## GaAs (F-43m), in shear on (111) along [-1-12], other stresses relaxed
r²SCAN results
stored elastic energy under 21% shear deformation: 137.7 meV atom⁻¹
stored elastic energy under 24.5% shear deformation: 186.0 meV atom⁻¹
stored elastic energy under 28% shear deformation: 238.1 meV atom⁻¹
stored elastic energy under 31.5% shear deformation: 291.4 meV atom⁻¹
stored elastic energy under 35% shear deformation: 341.2 meV atom⁻¹

## AlN (P6₃mc, no. 186), wurtzite, equibiaxial tensile strain in the (0001) plane, out-of-plane stress relaxed
r²SCAN results
E_strain at 7.5% biaxial strain: 145.3 meV atom⁻¹
E_strain at 7.8% biaxial strain: 153.5 meV atom⁻¹
E_strain at 8% biaxial strain: 119.8 meV atom⁻¹

## Al₃Sc (Pm3̄m, no. 221), L1_2 structure, uniaxial tension along [100], all other stress components relaxed
r²SCAN results
elastic strain energy per atom under a tensile strain of 1%: 1.0 meV atom⁻¹
elastic strain energy per atom under a tensile strain of 2.5%: 6.2 meV atom⁻¹
elastic strain energy per atom under a tensile strain of 5%: 23.6 meV atom⁻¹
elastic strain energy per atom under a tensile strain of 7.5%: 50.3 meV atom⁻¹
elastic strain energy per atom under a tensile strain of 10%: 84.0 meV atom⁻¹
elastic strain energy per atom under a tensile strain of 12.5%: 121.6 meV atom⁻¹

## InP (F-43m), in shear on (110) along [001], other stresses relaxed
r²SCAN results
stored elastic energy under 1.4% shear deformation: 0.7 meV atom⁻¹
stored elastic energy under 3.5% shear deformation: 4.5 meV atom⁻¹
stored elastic energy under 7% shear deformation: 18.1 meV atom⁻¹
stored elastic energy under 10.5% shear deformation: 40.9 meV atom⁻¹
stored elastic energy under 14% shear deformation: 73.1 meV atom⁻¹
stored elastic energy under 17.5% shear deformation: 115.2 meV atom⁻¹

## Al₂O₃ (R3̄c, no. 167), corundum lattice, stretched along [21̄1̄0] with full lateral and shear relaxation
r²SCAN results
remark: past the first instability in r2SCAN
elastic strain energy per atom under a tensile strain of 15%: 199.0 meV atom⁻¹
elastic strain energy per atom under a tensile strain of 17.5%: 252.2 meV atom⁻¹
elastic strain energy per atom under a tensile strain of 20%: 304.6 meV atom⁻¹

## RuSi (Pm3̄m, no. 221), tensile loading in the [100] direction, uniaxial stress state
r²SCAN results
remark: past the first instability in r2SCAN
elastic strain energy per atom under a tensile strain of 8.8%: 111.5 meV atom⁻¹
elastic strain energy per atom under a tensile strain of 10%: 138.4 meV atom⁻¹
elastic strain energy per atom under a tensile strain of 10.9%: 158.5 meV atom⁻¹
elastic strain energy per atom under a tensile strain of 12.5%: 192.4 meV atom⁻¹
elastic strain energy per atom under a tensile strain of 15%: 243.3 meV atom⁻¹

## Mo (Im3̄m, no. 229), compressive loading in the [110] direction, uniaxial stress state
r²SCAN results
E_strain at 11% compressive strain: 193.1 meV atom⁻¹
E_strain at 12% compressive strain: 227.4 meV atom⁻¹
E_strain at 13% compressive strain: 262.0 meV atom⁻¹
E_strain at 14% compressive strain: 294.9 meV atom⁻¹

## Al (Fm3̄m, no. 225), tensile loading in the [100] direction, uniaxial stress state
r²SCAN results
elastic strain energy per atom under a tensile strain of 15%: 89.7 meV atom⁻¹
elastic strain energy per atom under a tensile strain of 17.5%: 116.9 meV atom⁻¹

## Si (Fd3̄m, no. 227), ordered alloy with Ga substituting for 1 of 16 Si atoms, electrically neutral F4̄3m cell of Si₁₅Ga, tensile test along [111], fully relaxed apart from the imposed strain
r²SCAN results
elastic strain energy per atom under a tensile strain of 1%: 0.9 meV atom⁻¹
elastic strain energy per atom under a tensile strain of 2.5%: 5.5 meV atom⁻¹
elastic strain energy per atom under a tensile strain of 5%: 22.5 meV atom⁻¹
elastic strain energy per atom under a tensile strain of 7.5%: 51.2 meV atom⁻¹
elastic strain energy per atom under a tensile strain of 10%: 90.9 meV atom⁻¹
elastic strain energy per atom under a tensile strain of 12.5%: 140.1 meV atom⁻¹

## GaN (P6₃mc, no. 186), wurtzite-type, sheared along [21̄1̄0] on (0001) with the remaining stresses relaxed to zero
r²SCAN results
stored elastic energy under 1.4% shear deformation: 0.7 meV atom⁻¹
stored elastic energy under 3.5% shear deformation: 4.2 meV atom⁻¹
stored elastic energy under 7% shear deformation: 16.7 meV atom⁻¹
stored elastic energy under 10.5% shear deformation: 37.3 meV atom⁻¹
stored elastic energy under 14% shear deformation: 65.5 meV atom⁻¹
stored elastic energy under 17.5% shear deformation: 100.6 meV atom⁻¹

## TiN (Fm3̄m, no. 225), compressive loading in the [110] direction, uniaxial stress state
r²SCAN results
remark: past the first instability in r2SCAN
E_strain at 26% compressive strain: 1329.1 meV atom⁻¹
E_strain at 26.5% compressive strain: 1377.2 meV atom⁻¹
E_strain at 27% compressive strain: 1423.6 meV atom⁻¹
E_strain at 28% compressive strain: 1515.1 meV atom⁻¹

## LiNbO3 (R3c), LiNbO3-type structure, in tension along [0001], other stresses relaxed
r²SCAN results
elastic strain energy per atom under a tensile strain of 1%: 0.6 meV atom⁻¹
elastic strain energy per atom under a tensile strain of 2.5%: 4.1 meV atom⁻¹
elastic strain energy per atom under a tensile strain of 5%: 16.2 meV atom⁻¹
elastic strain energy per atom under a tensile strain of 7.5%: 35.5 meV atom⁻¹
elastic strain energy per atom under a tensile strain of 10%: 61.4 meV atom⁻¹

## RuAl (Pm3̄m, no. 221), tensile loading in the [111] direction, uniaxial stress state
r²SCAN results
remark: run without spin, though a magnetic state lies lower at the highest stress; past the first instability in r2SCAN
elastic strain energy per atom under a tensile strain of 15%: 187.7 meV atom⁻¹
elastic strain energy per atom under a tensile strain of 17.5%: 234.5 meV atom⁻¹
elastic strain energy per atom under a tensile strain of 20%: 280.8 meV atom⁻¹
elastic strain energy per atom under a tensile strain of 22.5%: 326.1 meV atom⁻¹
elastic strain energy per atom under a tensile strain of 25%: 370.8 meV atom⁻¹
elastic strain energy per atom under a tensile strain of 27.5%: 415.1 meV atom⁻¹

## CdTe (F-43m), in tension along [100], other stresses relaxed
r²SCAN results
elastic strain energy per atom under a tensile strain of 30%: 290.5 meV atom⁻¹

## Ga₂O₃ (C2/m, no. 12), β-gallia-type structure, axes b < c < a, β = 104°, in hydrostatic tension
r²SCAN results
remark: past the first instability in r2SCAN
deformation energy at mean linear strain εm = 4%: 74.9 meV atom⁻¹
deformation energy at mean linear strain εm = 4.5%: 93.1 meV atom⁻¹
deformation energy at mean linear strain εm = 4.8%: 102.6 meV atom⁻¹

## Ge (Fd-3m), ordered alloy with Si on 1 of 8 Ge sites, neutral Ge7Si cell of symmetry P-43m, in tension along [111], other stresses relaxed
r²SCAN results
elastic strain energy per atom under a tensile strain of 1%: 1.1 meV atom⁻¹
elastic strain energy per atom under a tensile strain of 2.5%: 6.9 meV atom⁻¹
elastic strain energy per atom under a tensile strain of 5%: 26.2 meV atom⁻¹
elastic strain energy per atom under a tensile strain of 7.5%: 56.2 meV atom⁻¹
elastic strain energy per atom under a tensile strain of 10%: 94.7 meV atom⁻¹
elastic strain energy per atom under a tensile strain of 12.5%: 140.0 meV atom⁻¹